Simulation summary

With N12, we obtain for cadmium oxide (111) (Pm-3n, no. 223) (7.2-Å-thick slab) a conduction band minimum below the vacuum level of 4.4 eV.
Calculations on a sheet of LiTlCl4 (C2/m) (2 layers) with optB86b-vdW yield a conduction band minimum below the vacuum level of 5.8 eV.
Calculations on Ba2UCuO6 (100) (I4/m, no. 87) (11.4-Å-thick slab) with r²SCAN yield a conduction band minimum below the vacuum level of 3.7 eV.
With r²SCAN, we obtain for La3PAs2 (001) (Immm, no. 71) (12.9-Å-thick slab) a conduction band minimum below the vacuum level of 3.4 eV.
Calculations on Rb2AgCl7 (010) (C2/m, no. 12) (13.7-Å-thick slab) with r²SCAN+D3(BJ)-ATM yield a conduction band minimum below the vacuum level of 6.3 eV.
Calculations on the (11-20) surface of K4CdBi2 (R-3m) (6.1 Å film) with GGA-PBEsol yield a conduction band minimum below the vacuum level of 2.1 eV.
With BEEF-vdW, we obtain for the (110) surface of CdSnO2 (P21/m) (8.3 Å film) a conduction band minimum below the vacuum level of 3.8 eV.
Calculations on strontium nitride fluoride (001) (Fd-3m, no. 227) (5.3-Å-thick slab) with r²SCAN yield a conduction band minimum below the vacuum level of 1.5 eV.
Calculations on the (11-20) surface of CaAg2S2 (P-3m1) (4.1 Å film) with r²SCAN+SOC yield a conduction band minimum below the vacuum level of 3.3 eV.
With vdW-DF-C09, we obtain for a 2D sheet of platinum disulfide a conduction band minimum below the vacuum level of 4.6 eV.
Calculations on Cd4HgS4Te (010) (Cm, no. 8) (4.2-Å-thick slab) with HSE yield a conduction band minimum below the vacuum level of 3.5 eV.
Calculations on the (110) surface of Al2NP (Pmc21) (12.0 Å film) with GGA-PBEsol yield a conduction band minimum below the vacuum level of 3.8 eV.
Calculations on Ca2LaSbO6 (001) (P21/c, no. 14) (4.1-Å-thick slab) with r²SCAN+D4 yield a conduction band minimum below the vacuum level of 1.7 eV.
With HISS, we obtain for the (010) surface of Cu2HgIn2S5 (Cm) (7.9 Å film) a conduction band minimum below the vacuum level of 4.2 eV.
With HISS, we obtain for BaMnAs2O8 (100) (C2/m, no. 12) (4.0-Å-thick slab) (remark: not the ground state) a conduction band minimum below the vacuum level of 6.0 eV.
Calculations on SrSn2Te3 (010) (Immm, no. 71) (9.6-Å-thick slab) with HSE yield a conduction band minimum below the vacuum level of 3.3 eV.
With PBEsol+D3(BJ), we obtain for the (11-20) surface of Al4AsSb3 (P3m1) (10.6 Å film) a conduction band minimum below the vacuum level of 3.9 eV.
With r²SCAN, we obtain for Ba2HfO4 (001) (I4/mmm, no. 139) (6.7-Å-thick slab) (remark: doubtful: the cell, or its vacuum, may be too small for this result) a conduction band minimum below the vacuum level of 0.7 eV.
Calculations on ordered Si0.5Ge0.25Sn0.25 (100) (Ama2, no. 40) (10.0 Å film with H-terminated surfaces) with TPSS yield a conduction band minimum below the vacuum level of 3.7 eV.
Calculations on a 2D sheet of nickel chloride (P63mc, no. 186) (3-layer stack) with rVV10 yield a conduction band minimum below the vacuum level of 5.7 eV.
Calculations on YAgSe2 (001) (P-421m, no. 113) (4.3-Å-thick slab) with HSEsol yield a conduction band minimum below the vacuum level of 3.3 eV.
With HSE, we obtain for a (110) slab of Cs2RbScF6 (approximately 13 Å thick, indexed in the ordered unit cell, with Cl on the outermost F sites) a conduction band minimum below the vacuum level of 2.1 eV.
With r²SCAN+D3(BJ)-ATM, we obtain for Cd2ZnSe3 (010) (Imm2, no. 44) (12.6-Å-thick slab) a conduction band minimum below the vacuum level of 4.2 eV.
With rev-vdW-DF2, we obtain for a 2D sheet of bismoclite (bismuth oxychloride) (number of layers: 1) a conduction band minimum below the vacuum level of 4.9 eV.